Calculated properties

Formula & Symmetry & Case & Theory & Remark & Result \\
\hline
gadolinium molybdate (Gd$_2$Mo$_3$O$_{12}$) & #113 & arsenic interstitial ($\mathrm{As_{i}}$) & r2SCAN & - & As–host binding energy for a single guest atom -2.76 eV; relaxation volume Ω$_{rel}$ of an interstitial arsenic atom -5.7 Å³; M$_{tot}$(host cell + one As atom) − M$_{tot}$(host cell) 1 μB \\
monoclinic dysprosia & #12 & arsenic interstitial ($\mathrm{As_{i}}$) & r2SCAN & with the framework broken & As–host binding energy for a single guest atom -5.23 eV \\
AlRuO$_4$ & #14 & arsenic interstitial ($\mathrm{As_{i}}$) & r2SCAN & with one Al atom pushed out of its site, may include the filling of a band, with the framework broken & As–host binding energy for a single guest atom 1.55 eV \\
Sc$_4$HfN$_5$ & #71 & arsenic interstitial ($\mathrm{As_{i}}$) & r2SCAN & with one N atom pushed out of its site & As–host binding energy for a single guest atom -8.00 eV; relaxation volume Ω$_{rel}$ of an interstitial arsenic atom 26.1 Å³ \\